SevenNet-0 (machine-learned potential) gives PbTi2HfS6 in P4/mmm (remark: doubtful: it relaxed to a cell whose proportions differ from the given one's by over 8%) a ΔH_f of -0.86 eV/atom.
PBE predicts that NdNiAuSi3 in P-6m2 has a ΔH_f of -0.38 eV/atom.
PBEsol gives ordered Sn0.125Ge0.625Si0.25 in P3m1 (P3m1 order with 30% unlike pairs) a ΔH_f of 0.06 eV/atom.
PBEsol gives Li2MnTa3O8 in R3m a ΔH_f of -2.36 eV/atom.
SevenNet-0+D3(BJ) (machine-learned potential) gives Au2BrF in I4_1md (remark: doubtful: it relaxed to a cell whose proportions differ from the given one's by over 8%) a ΔH_f of -0.36 eV/atom.
PET-MAD-S 1.6 (machine-learned potential) gives ScSb2S4I in P4/mmm a ΔH_f of -0.72 eV/atom.
PBE predicts that TiTaRuCo in P4mm has a ΔH_f of -0.40 eV/atom.
PET-OMAD-S (machine-learned potential) gives CaYNH2 in P-6m2 (remark: doubtful: it includes the strain energy of another functional's geometry) a ΔH_f of -0.45 eV/atom.
PBEsol gives BaGdSi4 in Immm a ΔH_f of -0.45 eV/atom.
PBE gives NiRhCo2 in P3m1 (remark: doubtful: it includes the strain energy of another functional's geometry) a ΔH_f of 0.07 eV/atom.
SevenNet-l3i5 (machine-learned potential) predicts that hafnium mononitride (HfN) in F-43m has a ΔH_f of -1.52 eV/atom. In experiments on HfN (Fm-3m), the formation enthalpy is -368.84 kJ/mol (298 K).
optB88-vdW predicts that PbCaRu2O6 in I-42m has a ΔH_f of -1.71 eV/atom.